{"compound": "a-InGaO (In:Ga = 1:2)", "system": "H atom (of a hydroxyl; nearest O at 0.982 and 1.89 Å; its O has Ga at 1.87 Å (which has 4 O), Ga at 2.00 Å (5 O)) at interstitial H (charge -1; as a hydroxyl; nearest metals Ga at 2.3 Å, Ga at 2.4 Å, Ga at 2.6 Å, Ga at 3.0 Å and In at 3.3 Å)", "method": "LAK on r2SCAN geometries", "remark": "such values missed their lab check, which had only other elements; a learned potential made the glass; metals trap two of the electrons, and in HSE06 such forms are almost never as stable as charge +1", "²H quadrupole coupling constant C_Q [MHz]": 0.240, "η_Q": 0.11}